Computed values

Within PBEsol, TiTaWAg (P4mm) (on the lattice of TiTaWRu) is found to have a phonon-limited basal-plane resistivity at room temperature of 33.02 μΩ cm, a c-axis ρ_e-ph at room temperature of 23.29 μΩ cm, an electron-phonon coupling strength λ of 0.699 and an electron MFP at room temperature of 3.454 nm.
Within r²SCAN, BaInAu2Zn (I-4m2) is found to have a phonon-limited basal-plane resistivity at room temperature of 23.01 μΩ cm, a c-axis ρ_e-ph at room temperature of 50.68 μΩ cm, an electron-phonon coupling strength λ of 0.599 and an electron MFP at room temperature of 5.606 nm.
Within PBEsol, MoZr4HfN6 (#156) is found to have a phonon-limited basal-plane resistivity at room temperature of 132.8 μΩ cm, a c-axis ρ_e-ph at room temperature of 121.5 μΩ cm, an electron-phonon coupling strength λ of 1.303 and an electron MFP at room temperature of 3.390 nm.
PtIrW2 (#123) was studied in r²SCAN, where its phonon-limited basal-plane resistivity at room temperature equals 16.60 μΩ cm, its c-axis ρ_e-ph at room temperature equals 38.53 μΩ cm, its electron-phonon coupling strength λ equals 1.024 and its electron MFP at room temperature equals 7.261 nm.